DFT results

compound; space group; case; theory; remark; result
Ni3Pt4Al; I4/mmm; (110) face, slab: large; r²SCAN; -; "r2SCAN-calculated adsorption energy E_ads for H2O -0.78 eV; r2SCAN-calculated adsorption energy E_ads for NH3 -1.29 eV; E_ads(H2O) − E_ads(NH3) (r2SCAN) 0.51 eV"
SrCaCrNbO6; Pc; (001) face; r²SCAN; -; specific surface energy 1.34 J/m²
SbSeS5; P1; -; HSE; -; "calculated Eg^dir 2.41 eV; calculated electronic band gap Eg with SOC included 2.35 eV"
ZnInAsTe; R3m; (11-20) face; r²SCAN+rVV10; -; specific surface energy 0.58 J/m²
La3GaO; Pm-3m; -; r²SCAN+rVV10; -; "volumetric mass density 6.73 g/cm^3; signed distance to the hull of all other phases (positive above) 1 meV per atom; crystal binding energy relative to isolated atoms 5.27 eV atom⁻¹; DOS at the Fermi level 0.54 per eV per atom"
BiSb3O4Br4; Amm2; -; r²SCAN+rVV10; -; "volumetric mass density 6.57 g/cm^3; signed distance to the hull of all other phases (positive above) 16 meV per atom; crystal binding energy relative to isolated atoms 3.52 eV atom⁻¹"
ScIn2; Cmmm; (010) face; r²SCAN; on (010), with the saddle 0.11 eV below the gas; r2SCAN E_act for surface dissociation of H2O (gas-phase initial state) 0.00 eV
Ta2Ni3S8; Pbam; neutral sulfur vacancy, S-rich conditions; r²SCAN; -; defect formation energy 2.25 eV
ErCuSb2; P4/nmm; -; r²SCAN+rVV10; 4f moments left out; magnetic moment 0.00 μB per atom
ordered CdTe0.25Se0.25S0.5; I-42m; -; r²SCAN+rVV10; -; average volume per atom 28.1 Å3/atom
Sc8C3N; R-3m; interstitial aluminum atom; r²SCAN; -; "intercalation voltage for one added Al atom -0.68 V; volume change on inserting one Al atom 26.6 Å³; net spin moment change of the simulation cell after inserting one aluminum atom 1.71 μB"
CdI2-type SiS2; -; interstitial lithium atom; the study of a defect (r²SCAN+rVV10, against HSE06's band edges); -; "defect formation energy E_f (EF at midgap, most favorable chemical potentials) -0.20 eV; ΔEf of the interstitial (EF at mid-gap, μ of the pure element) -2.34 eV"